Task: estimate the GGA-PBEsol result for KHgN3O6 (space group R3) (remark: doubtful: two programs disagree under PBEsol).
Answer: CBM effective mass 0.41 m_0

Q: What does GGA-PBEsol give for GaSeTe (space group P1) (remark: doubtful)?
A: The CBM effective mass is 0.15 m_0.

Task: estimate the r²SCAN result for ZrS3 (space group P2_1/m) (under +6.75% shear between [001] and [010]).
Answer: CBM effective mass 0.71 m_0

Task: estimate the TASK result for CsAlS2 (space group C2/c) (cell parameters taken from CsAlSe2).
Answer: CBM effective mass 0.44 m_0

Task: estimate the HSE12 result for CsRb3Gd4O8 (space group R-3m).
Answer: CBM effective mass 0.53 m_0

Task: estimate the r²SCAN+D3(BJ) result for Ge2Sn3S6Se4 (space group P3m1).
Answer: CBM effective mass 0.57 m_0

Q: What does GGA-PBEsol give for Zn6Hg2S6TeSe (space group Imm2) (+1.6% biaxial strain in the (001) plane)?
A: The CBM effective mass is 0.09 m_0.

Task: estimate the DFT-LDA result for HfZr2Se6 (space group P-31c).
Answer: CBM effective mass 0.45 m_0

Q: What does DFT-LDA give for RbTe (space group Pbam) (+0.8% axial strain in the [100] direction)?
A: The CBM effective mass is 0.71 m_0.

Q: What does r²SCAN give for HfSi2O6 (space group C222) (at 20 GPa)?
A: The CBM effective mass is 0.83 m_0.

Task: estimate the rMGGAC result for Cs2Ge2Se5 (space group P2_1/c) (remark: doubtful).
Answer: CBM effective mass 0.75 m_0

Task: estimate the r²SCAN+D3(BJ) result for C6H2F4O2 (space group P21/c) (+2% biaxial strain in the (010) plane).
Answer: CBM effective mass 0.62 m_0